{"compound": "C₁₃H₁₂N₄O₄", "space_group": "P2₁", "method": "r2SCAN+rVV10", "C 2p orbital occupancy per atom": 2.8, "band center ε_2p − E_VBM of occupied C states [eV]": -4.80, "H 1s orbital occupancy per atom": 0.7, "band center ε_1s − E_VBM of occupied H states [eV]": -5.48, "O 2p orbital occupancy per atom": 4.4, "band center ε_2p − E_VBM of occupied O states [eV]": -3.63}